Simulation summary

Calculations on polar o-Hf0.5Zr0.5O2 with 6.25% of the cations replaced by La and 1.56% of the O sites left vacant as compensation ((111) film at -3% biaxial strain, one quasi-random Hf15Zr15La2O63 cell) with PBEsol (remark: not checked against measurements) yield a direction-averaged clamped-strain static permittivity of 26.7, a static relative permittivity εr along the film normal at constant strain of 28.6, a ⟨ε∞⟩ of 5.28, a static dielectric constant along the long a axis at fixed strain of 21.5, a κ along b (static, fixed strain) of 26.2 and a low-frequency dielectric constant along [001], the polar axis, at constant strain of 32.6. With r²SCAN+rVV10 with PBEsol's Born charges and ε∞, we obtain for rutile TiO2 codoped with 1 Al_Ti and 1 F_O per 8 f.u. (lowest arrangement found, (001) film at +2% biaxial strain, space group Cm, the ideal rutile cell's axes a ≤ b, single domain at 0 K and fixed strain) (remark: this method missed its lab check; the cell is polar, so this may be a frozen ferroelectric's response; undoped rutile TiO2 comes out much too soft) an average total (electronic + ionic) dielectric constant of 110, a static relative permittivity along the film normal of 148, a static dielectric tensor component εaa of 90.3, a static dielectric constant along b of 90.3 and a static permittivity εc of 148. Calculations on tetragonal (P42/nmc) Hf0.5Zr0.5O2 with Be on 9.38% of the cation sites and compensating vacancies on 4.69% of the O sites (stress-free, one quasi-random Zr15Hf14Be3O61 cell) with HSE06 (remark: the same calculation in r2SCAN+rVV10 missed its lab check; the tetragonal cell is distorted, and is tetragonal only on average) yield a direction-averaged clamped-strain static permittivity of 32.0, a lowest eigenvalue of the clamped static dielectric tensor of 23.8, a median principal value of the static relative permittivity tensor, constant strain of 31.4 and a highest principal static relative permittivity at constant strain of 40.8. Calculations on cation-codoped polar orthorhombic HfO2 containing Al (3.12% of cation sites) and V (3.12% of cation sites) (stress-free, one quasi-random Hf30AlVO64 cell) with r2SCAN yield a direction-averaged clamped-strain static permittivity of 25.0, a static dielectric constant along the long a axis at fixed strain of 21.6, a κ along b (static, fixed strain) of 27.3 and a low-frequency dielectric constant along [001], the polar axis, at constant strain of 26.2. With r²SCAN+rVV10, we obtain for t-Hf0.75Zr0.25O2:Sr (P42/nmc) with 6.25% Sr on the cation sublattice and 3.12% charge-compensating V_O on the O sublattice (stress-free, one quasi-random Hf23Zr7Sr2O62 cell) (remark: this method missed its lab check; the tetragonal cell is distorted, and is tetragonal only on average; linear only in small fields) a direction-averaged clamped-strain static permittivity of 28.5, a lowest eigenvalue of the clamped static dielectric tensor of 26.0, a median principal value of the static relative permittivity tensor, constant strain of 27.2 and a highest principal static relative permittivity at constant strain of 32.2. Calculations on polar orthorhombic (Pca21) ZrO2 with Ta on 12.5% of the cation sites and N on 6.25% of the anion sites (stress-free, one quasi-random Zr28Ta4O60N4 cell) with PBEsol yield a direction-averaged clamped-strain static permittivity of 27.6, a static dielectric constant along the long a axis at fixed strain of 23.6, a κ along b (static, fixed strain) of 29.5 and a low-frequency dielectric constant along [001], the polar axis, at constant strain of 29.7. With HSE06, we obtain for polar orthorhombic ZrO2 doped with 6.25% Y (cation-site basis) with both compensating (1.56%) and uncompensated (3.12%) vacancies on the O sites (stress-free, one quasi-random Zr30Y2O61 cell) (remark: not checked against measurements) a direction-averaged clamped-strain static permittivity of 25.4, a ⟨ε∞⟩ of 4.95, a static dielectric constant along the long a axis at fixed strain of 21.3, a κ along b (static, fixed strain) of 26.5 and a low-frequency dielectric constant along [001], the polar axis, at constant strain of 28.4. Calculations on tetragonal (P42/nmc) Hf0.5Zr0.5O2 with Zn on 3.12% of the cation sites and compensating vacancies on 1.56% of the O sites (clamped to the polar phase's (111) plane at -2% biaxial strain, in its own lowest orientation, one quasi-random Zr16Hf15ZnO63 cell) with PBEsol (remark: the same calculation in r2SCAN+rVV10 missed its lab check; the tetragonal cell is distorted, and is tetragonal only on average) yield a direction-averaged clamped-strain static permittivity of 35.0, a static permittivity normal to the film at fixed strain, with its fourfold axis at about 55° to the film's normal of 38.0, a lowest eigenvalue of the clamped static dielectric tensor of 18.9, a median principal value of the static relative permittivity tensor, constant strain of 39.3 and a highest principal static relative permittivity at constant strain of 46.7. Calculations on polar orthorhombic (Pca21) HfO2 with La on 6.25% of the cation sites and Ta on 6.25% of the cation sites ((001) film at 0% biaxial strain, one quasi-random Hf28La2Ta2O64 cell) with r2SCAN (remark: not checked against measurements) yield a direction-averaged clamped-strain static permittivity of 23.8, a static relative permittivity εr along the film normal at constant strain of 24.3, a ⟨ε∞⟩ of 4.76, a static dielectric constant along the long a axis at fixed strain of 20.7, a κ along b (static, fixed strain) of 26.4 and a low-frequency dielectric constant along [001], the polar axis, at constant strain of 24.3. Calculations on a tetragonal (P42/nmc) ZrO2 supercell with 6.25 La atoms per 100 cation sites and 1.56 compensating vacancies per 100 O sites, with the dopants filling consecutive cation planes stacked along [001] of the polar phase (stress-free, Zr30La2O63 cell) with HSE06 (remark: the same calculation in r2SCAN+rVV10 missed its lab check) yield a direction-averaged clamped-strain static permittivity of 45.3, a lowest eigenvalue of the clamped static dielectric tensor of 21.7, a median principal value of the static relative permittivity tensor, constant strain of 53.2 and a highest principal static relative permittivity at constant strain of 61.1. Calculations on monoclinic (P21/c) Hf0.5Zr0.5O2 with V on 12.5% of the cation sites and N on 6.25% of the anion sites (stress-free, one quasi-random Hf14Zr14V4O60N4 cell) with PBEsol yield a direction-averaged clamped-strain static permittivity of 22.6, a lowest eigenvalue of the clamped static dielectric tensor of 17.3, a median principal value of the static relative permittivity tensor, constant strain of 23.4 and a highest principal static relative permittivity at constant strain of 27.0. With r²SCAN+rVV10, we obtain for t-HfO2:Co (P42/nmc) with 9.38% Co on the cation sublattice and 4.69% charge-compensating V_O on the O sublattice (stress-free, one quasi-random Hf29Co3O61 cell) (remark: this method missed its lab check; the tetragonal cell is distorted, and is tetragonal only on average) a direction-averaged clamped-strain static permittivity of 24.0, a lowest eigenvalue of the clamped static dielectric tensor of 21.1, a median principal value of the static relative permittivity tensor, constant strain of 23.8 and a highest principal static relative permittivity at constant strain of 27.1. With PBEsol, we obtain for Ge-doped tetragonal Hf0.5Zr0.5O2 (P42/nmc) with 6.25% of the cation sites substituted (clamped to the polar phase's (001) plane at 0% biaxial strain, in its own lowest orientation, one quasi-random Hf15Zr15Ge2O64 cell) (remark: the same calculation in r2SCAN+rVV10 missed its lab check; the tetragonal cell is distorted, and is tetragonal only on average; functionals disagree widely) a direction-averaged clamped-strain static permittivity of 37.9, a static κ normal to the film at fixed strain, in-plane fourfold axis of 44.2, a lowest eigenvalue of the clamped static dielectric tensor of 19.6, a median principal value of the static relative permittivity tensor, constant strain of 37.9 and a highest principal static relative permittivity at constant strain of 56.2. With r2SCAN, we obtain for polar orthorhombic (Pca21) Hf0.5Zr0.5O2 ((101) film at -3% biaxial strain, one quasi-random Hf16Zr16O64 cell) (remark: not checked against measurements) a direction-averaged clamped-strain static permittivity of 22.3, a static relative permittivity εr along the film normal at constant strain of 24.3, a ⟨ε∞⟩ of 4.89, a static dielectric constant along the long a axis at fixed strain of 19.9, a κ along b (static, fixed strain) of 22.1 and a low-frequency dielectric constant along [001], the polar axis, at constant strain of 25.0. Calculations on perovskite-phase SrZrO3 ((111) film at +2% biaxial strain, space group P21/c, pseudocubic axes a ≤ b ≤ c, single domain at 0 K and fixed strain) with LDA (remark: not checked against measurements) yield an average total (electronic + ionic) dielectric constant of 36.8, a static relative permittivity along the film normal of 33.3, a static dielectric tensor component εaa of 34.8, a static dielectric constant along b of 34.8 and a static permittivity εc of 40.9. Calculations on O-deficient, Y-doped monoclinic ZrO2 (P21/c), 6.25% of cation sites holding Y and 1.56% of O sites empty for charge neutrality (clamped to the polar phase's (001) plane at -3% biaxial strain, in its own lowest orientation, one quasi-random Zr30Y2O63 cell) with r2SCAN (remark: not checked against measurements) yield a direction-averaged clamped-strain static permittivity of 18.6, a static εzz at fixed strain, z along the film normal, the long axis along z and the twofold axis normal to z of 16.2, a ⟨ε∞⟩ of 4.77, a lowest eigenvalue of the clamped static dielectric tensor of 16.0, a median principal value of the static relative permittivity tensor, constant strain of 19.3 and a highest principal static relative permittivity at constant strain of 20.5.